Computed values

ZrPdCuIn intermetallic (P42/mmc, no. 131) by LDA (VWN) => density of states within about 0.4 eV of the Fermi energy 0.444 states/eV per atom
CoCu3 intermetallic (I4/mmm, no. 139) by v2-sregTM => calculated Eg 0.00 eV
Pd2Lu2Li2SiGe (R3m, no. 160), 1 + 1 superlattice by DFT (PBEsol) => average volume per atom 15.8 Å³ per atom
SrAsH (R3m) by r2SCAN meta-GGA => bulk modulus 37 GPa
LiBC (P63/mmc, no. 194) by mBJ => me* 0.25 mₑ
GeP, ultrathin sheet by HSE06+D3 => IP 6.20 eV
Pd4Ag2AlGa intermetallic (Pmmm, no. 47), 2 + 2 superlattice by r2SCAN meta-GGA => average bond length from Al to its 12 closest atoms 2.689 Å
zirconium titanium sulfide ZrTiS4 (C2/m, no. 12) by HSE06+D3(BJ) => average volume per atom 19.7 Å³ per atom
lanthanum yttrium tantalum oxide LaYTa2O8 (Cm, no. 8), 2 + 2 superlattice by GW (G0W0 from r²SCAN) => calculated Eg 5.15 eV
Mg2Pt2AlGa intermetallic (P-6m2, no. 187), 1 + 1 superlattice by PET-OMat-S (machine-learned potential) => shear modulus (VRH average) 42.63 GPa, Hill-averaged Young's modulus 113.3 GPa, highest Γ-point phonon frequency of the simulation cell 318.7 1/cm, ν (Hill average) 0.329, longitudinal sound velocity vl (polycrystalline) 4.316 km s⁻¹, polycrystalline shear wave velocity 2.179 km s⁻¹
Cu10AlIn (P-62m), 2 + 2 superlattice by r2SCAN meta-GGA => ΔEf -0.05 eV/atom
LaAuSbBi (Pmm2, no. 25) by PBEsol+D3(BJ) (remark: doubtful: it includes the strain energy of another functional's geometry) => ΔEf -0.78 eV/atom
Co2AsTe2, ultrathin sheet by HSE06+D3(BJ) (remark: doubtful: it includes the strain energy of another functional's geometry) => ΔEf -0.11 eV/atom
HgCdSeS (R-3m, no. 166), 2 + 2 superlattice by PET-OMAD-S (machine-learned potential) => ΔEf -0.28 eV/atom
VSe2H, ultrathin sheet, two layers, parallel, Se over Se by r²SCAN+D3(BJ) => adhesion energy between the two layers 0.325 J m-2
Ti2TaMoCu2 intermetallic (P21/m, no. 11), 2 + 2 superlattice by HSE06 hybrid DFT => ΔEf -0.11 eV/atom
iron aluminum nitride Fe6Al2N (P4/mmm, no. 123) by DFT (PBEsol) => density of states within about 0.4 eV of the Fermi energy 0.896 states/eV per atom, electron spin polarization in an energy window around EF -25.13 %, largest local spin magnetic moment μ_spin 2.207 μ_B
ZrTaSiGe3 (Pmm2), 2 + 2 superlattice by HSE06 hybrid DFT => calculated Eg 0.00 eV
Ba2Au2GaSn intermetallic (Pmc21, no. 26), 1 + 1 superlattice by HSE06 hybrid DFT => average volume per atom 28.3 Å³ per atom
Sr2MgZnP2F2 (P-4m2), 1 + 1 superlattice by PET-MAD-S 1.6+D3(BJ) (machine-learned potential) => bulk modulus 64 GPa
LuScNi2Al4 intermetallic (Amm2, no. 38), 1 + 1 superlattice by rVV10 => density of states within about 0.4 eV of the Fermi energy 0.453 states/eV per atom
CrMoO4 (R3m), 1 + 1 superlattice by r²SCAN+rVV10 => calculated Eg 0.00 eV
lithium copper aluminum selenide LiCuAl2Se4 (I-4, no. 82) by DFT (PBEsol) => ΔEf -0.82 eV/atom
cerium iridium silicide CeIrSi (I41md, no. 109) by TM => density of states within about 0.4 eV of the Fermi energy 1.988 states/eV per atom
TiWRu6Al4 intermetallic (Pmmm, no. 47), 1 + 1 superlattice by DFT (PBEsol) => density of states within about 0.4 eV of the Fermi energy 0.505 states/eV per atom
SnSiC (I-4m2, no. 119) by HSE06 hybrid DFT => calculated Eg 0.00 eV
CaCdGa3 (I-4m2) by r2SCAN meta-GGA => ΔEf -0.38 eV/atom
chalcopyrite AlCuTe2 by DFT (PBEsol) => directional harmonic mean hole mass ⟨1/mh*⟩⁻¹ 0.245 mₑ
VIrNiSi3 (R3m) by HSE06 hybrid DFT => average volume per atom 14.2 Å³ per atom
ZrNb2Cd (P42/mmc) by SevenNet-l3i5 (machine-learned potential) => ΔEf 0.06 eV/atom
iridium tin selenide IrSnSe (P21/c, no. 14) by AM05 => directional harmonic mean hole mass ⟨1/mh*⟩⁻¹ 0.324 mₑ
Hg2ZnSSe2 (Cmc21, no. 36) by MACE-MPA-0 (machine-learned potential) => ΔEf -0.37 eV/atom